DFT results

DFT (r2SCAN) run on monoclinic ordered Hf2TiSi1.5Ge0.5 (Cm) finished: energy of formation = -0.68 eV/atom
DFT (PBEsol) run on rhombohedral Ga2Fe3 (R-3m), Ge-for-Ga substitution, sublattice concentration 1/14 finished: substitution energy = 0.14 eV